formula  system  method  remark  result
Se + Te system (two neutral atoms in free space)  zero of energy at infinitely separated atoms, lowest electronic state obtained  scalar-relativistic PBE0  not checked against measurements  interaction energy (1.3 Å apart) 59.10 eV; interaction energy (1.4 Å apart) 38.69 eV; interaction energy (1.5 Å apart) 24.55 eV; interaction energy (1.6 Å apart) 14.77 eV; interaction energy (1.8 Å apart) 3.538 eV; interaction energy (2 Å apart) -1.338 eV
O + Pd system (two neutral atoms in free space)  zero of energy at infinitely separated atoms, lowest electronic state obtained  scalar-relativistic MP2  not checked against measurements  interaction energy (0.3 Å apart) 2834.2 eV; interaction energy (0.35 Å apart) 1932.8 eV; interaction energy (0.4 Å apart) 1373.9 eV; interaction energy (0.45 Å apart) 1005.2 eV; interaction energy (0.5 Å apart) 740.8 eV; interaction energy (0.6 Å apart) 399.0 eV
an isolated pair of neutral Br and Ag atoms  lowest electronic state found, relative to the separate atoms  scalar-relativistic Hartree-Fock  not checked against measurements  interaction energy (1.3 Å apart) 47.51 eV; interaction energy (1.4 Å apart) 30.63 eV; interaction energy (1.5 Å apart) 19.55 eV; interaction energy (1.6 Å apart) 12.16 eV; interaction energy (1.8 Å apart) 3.827 eV; interaction energy (2 Å apart) 0.084 eV
an isolated pair of neutral K and Mn atoms  lowest electronic state found, relative to the separate atoms  scalar-relativistic CCSD(T)  not checked against measurements  interaction energy (1.1 Å apart) 49.37 eV; interaction energy (1.2 Å apart) 33.50 eV; interaction energy (1.3 Å apart) 23.04 eV; interaction energy (1.4 Å apart) 16.19 eV; interaction energy (1.5 Å apart) 11.67 eV; interaction energy (1.6 Å apart) 8.612 eV
Cu + Re system (two neutral atoms in free space)  zero of energy at infinitely separated atoms, lowest electronic state obtained  scalar-relativistic PBE0  not checked against measurements  interaction energy (0.35 Å apart) 7668.0 eV; interaction energy (0.4 Å apart) 5169.3 eV; interaction energy (0.45 Å apart) 3612.7 eV; interaction energy (0.5 Å apart) 2592.7 eV; interaction energy (0.6 Å apart) 1380.1 eV; interaction energy (0.7 Å apart) 745.3 eV
He + As system (two neutral atoms in free space)  zero of energy at infinitely separated atoms, lowest electronic state obtained  scalar-relativistic LDA  not checked against measurements  interaction energy (2.2 Å apart) 0.365 eV; interaction energy (2.4 Å apart) 0.168 eV; interaction energy (2.6 Å apart) 0.068 eV; interaction energy (2.8 Å apart) 0.019 eV; interaction energy (3 Å apart) -0.002 eV
Ne + Ni system (two neutral atoms in free space)  zero of energy at infinitely separated atoms, lowest electronic state obtained  scalar-relativistic Hartree-Fock  not checked against measurements  interaction energy (0.45 Å apart) 746.3 eV; interaction energy (0.5 Å apart) 538.3 eV; interaction energy (0.6 Å apart) 301.5 eV; interaction energy (0.7 Å apart) 182.2 eV; interaction energy (0.8 Å apart) 114.6 eV; interaction energy (0.9 Å apart) 72.28 eV
Ga + Pb system (two neutral atoms in free space)  zero of energy at infinitely separated atoms, lowest electronic state obtained  scalar-relativistic LDA  not checked against measurements; lacks spin-orbit coupling, which matters here  interaction energy (1.1 Å apart) 131.0 eV; interaction energy (1.2 Å apart) 82.10 eV; interaction energy (1.3 Å apart) 51.80 eV; interaction energy (1.4 Å apart) 32.67 eV; interaction energy (1.5 Å apart) 20.40 eV; interaction energy (1.6 Å apart) 12.43 eV
Ne + Fe system (two neutral atoms in free space)  zero of energy at infinitely separated atoms, lowest electronic state obtained  scalar-relativistic r2SCAN  not checked against measurements  interaction energy (0.45 Å apart) 719.8 eV; interaction energy (0.5 Å apart) 514.6 eV; interaction energy (0.6 Å apart) 282.8 eV; interaction energy (0.7 Å apart) 169.8 eV; interaction energy (0.8 Å apart) 107.7 eV; interaction energy (0.9 Å apart) 68.96 eV
Ar + Ni system (two neutral atoms in free space)  zero of energy at infinitely separated atoms, lowest electronic state obtained  scalar-relativistic PBE0  not checked against measurements  interaction energy (1.1 Å apart) 40.46 eV; interaction energy (1.2 Å apart) 25.86 eV; interaction energy (1.3 Å apart) 16.34 eV; interaction energy (1.4 Å apart) 10.21 eV; interaction energy (1.5 Å apart) 6.353 eV; interaction energy (1.6 Å apart) 3.996 eV
Sb + La system (two neutral atoms in free space)  zero of energy at infinitely separated atoms, lowest electronic state obtained  scalar-relativistic Hartree-Fock  not checked against measurements  interaction energy (1.4 Å apart) 77.23 eV; interaction energy (1.5 Å apart) 54.86 eV; interaction energy (1.6 Å apart) 38.76 eV; interaction energy (1.8 Å apart) 19.27 eV; interaction energy (2 Å apart) 8.808 eV; interaction energy (2.2 Å apart) 3.567 eV
an isolated pair of neutral Ge and Sn atoms  lowest electronic state found, relative to the separate atoms  scalar-relativistic LDA  not checked against measurements  interaction energy (0.7 Å apart) 758.4 eV; interaction energy (0.8 Å apart) 463.7 eV; interaction energy (0.9 Å apart) 281.7 eV; interaction energy (1 Å apart) 171.1 eV; interaction energy (1.1 Å apart) 105.2 eV; interaction energy (1.2 Å apart) 65.53 eV
V + Cd system (two neutral atoms in free space)  zero of energy at infinitely separated atoms, lowest electronic state obtained  scalar-relativistic ωB97M-V  not checked against measurements  interaction energy (1.2 Å apart) 62.42 eV; interaction energy (1.3 Å apart) 42.30 eV; interaction energy (1.4 Å apart) 28.61 eV; interaction energy (1.5 Å apart) 19.49 eV; interaction energy (1.6 Å apart) 13.38 eV; interaction energy (1.8 Å apart) 6.376 eV
an isolated pair of neutral Br and I atoms  lowest electronic state found, relative to the separate atoms  scalar-relativistic ωB97M-V  not checked against measurements  interaction energy (1.3 Å apart) 70.38 eV; interaction energy (1.4 Å apart) 47.18 eV; interaction energy (1.5 Å apart) 31.01 eV; interaction energy (1.6 Å apart) 19.80 eV; interaction energy (1.8 Å apart) 6.861 eV; interaction energy (2 Å apart) 1.038 eV
Rb + Lu system (two neutral atoms in free space)  zero of energy at infinitely separated atoms, lowest electronic state obtained  scalar-relativistic ωB97M-V  not checked against measurements  interaction energy (0.35 Å apart) 8959.4 eV; interaction energy (0.4 Å apart) 6113.7 eV; interaction energy (0.45 Å apart) 4311.0 eV; interaction energy (0.5 Å apart) 3100.2 eV; interaction energy (0.6 Å apart) 1625.0 eV; interaction energy (0.7 Å apart) 911.0 eV
Pd + Os system (two neutral atoms in free space)  zero of energy at infinitely separated atoms, lowest electronic state obtained  scalar-relativistic r2SCAN  not checked against measurements; lacks spin-orbit coupling, which matters here  interaction energy (1.8 Å apart) 2.236 eV; interaction energy (2 Å apart) -1.470 eV; interaction energy (2.2 Å apart) -2.662 eV